r2SCAN+rVV10 gives Sc2NiAs (space group #38) a formation energy of -1.02 eV per atom.

r2SCAN+D3(BJ) predicts that a nanosheet of MgCd2Cl6 (space group #12) (thickness 1 layer) has a formation energy of -1.63 eV per atom.

r²SCAN gives Pd3RhNi4As2P2 (space group #107) a formation energy of -0.43 eV per atom.

BEEF-vdW predicts that Hf3Ga3Al4Tl2 (space group #22) has a formation energy of -0.16 eV per atom.

LDA predicts that a nanosheet of PtSSe (space group #12) (thickness 1 layer) (remark: doubtful: it includes the strain energy of another functional's geometry) has a formation energy of -0.40 eV per atom.

GGA-PBEsol gives Ga3B4P7 (space group #119) a formation energy of -0.22 eV per atom.

r2SCAN+rVV10 predicts that YSc2Cu (space group Cmcm) has a formation energy of -0.13 eV per atom.

HSE gives YSc4AlN6 (space group #156) a formation energy of -1.87 eV per atom.

optB88-vdW gives V4Rh (space group #12) (remark: doubtful: it includes the strain energy of another functional's geometry) a formation energy of -0.23 eV per atom.

r²SCAN gives Nb5IrRh4 (space group #123) a formation energy of -0.48 eV per atom.

GGA-PBEsol gives Nb4AuAlC2 (space group #187) a formation energy of -0.54 eV per atom.

PET-OMAD-S (machine-learned potential) predicts that LaAu2AgAl2 (space group P-3m1) has a formation energy of -0.58 eV per atom.

GGA-PBEsol predicts that TaNbPt2Si2 (space group #31) has a formation energy of -0.82 eV per atom.

GGA-PBEsol gives Pb8S2Te5Se (space group P2/m) a formation energy of -0.42 eV per atom.

r²SCAN predicts that Hf2TiSi2 (space group #12) has a formation energy of -0.72 eV per atom.

r2SCAN+SOC gives NbTi2Sn2S10 (space group #12) (remark: doubtful: it includes the strain energy of another functional's geometry) a formation energy of -1.00 eV per atom.

HSE predicts that BaSr2TeS2 (space group #9) has a formation energy of -2.15 eV per atom.

PBEsol+D3(BJ) predicts that Ba3Mg2As4 (space group C2/m) (remark: doubtful: it includes the strain energy of another functional's geometry) has a formation energy of -0.99 eV per atom.

GGA-PBEsol predicts that Ga4Al2PBi2Sb3 (space group #1) has a formation energy of -0.05 eV per atom.

GGA-PBEsol predicts that Ca5Ga2N4 (space group Cmce) has a formation energy of -0.86 eV per atom.

vdW-DF2 predicts that Mg3SiS (space group #74) has a formation energy of -0.59 eV per atom.

LDA gives HfZr3Al2 (space group #164) a formation energy of -0.36 eV per atom.

PBEsol+D3(BJ) gives Li9SbAs2 (space group #71) a formation energy of -0.74 eV per atom.

GGA-PBEsol gives Y3NpH8 (space group #221) (remark: not the ground state) a formation energy of -0.60 eV per atom.